First-principles data

Calculations on Ni<sub>5</sub>Ga<sub>6</sub> (Immm) with r2SCAN meta-GGA yield a single-crystal elastic constant C11 of 254 GPa, a single-crystal elastic constant C12 of 138 GPa, a single-crystal elastic constant C13 of 79.3 GPa, a single-crystal elastic constant C22 of 202 GPa, a single-crystal elastic constant C23 of 138 GPa and a single-crystal elastic constant C33 of 256 GPa.
With r2SCAN meta-GGA, we obtain for Mg<sub>8</sub>RhIn<sub>2</sub> (Immm) a single-crystal elastic constant C44 of 27.5 GPa, a single-crystal elastic constant C55 of 17.9 GPa and a single-crystal elastic constant C66 of 44.5 GPa.
With r2SCAN meta-GGA, we obtain for Ba<sub>3</sub>Al<sub>2</sub>Sn<sub>4</sub> (C2/m) a single-crystal elastic constant C44 of 23.9 GPa, a single-crystal elastic constant C55 of 20.3 GPa, a single-crystal elastic constant C66 of 36.0 GPa, a single-crystal elastic constant C15 of 2.3 GPa, a single-crystal elastic constant C25 of -1.5 GPa and a single-crystal elastic constant C35 of -6.3 GPa.
With r2SCAN meta-GGA, we obtain for MoCr4 (I4/m) a single-crystal elastic constant C16 of -27.5 GPa.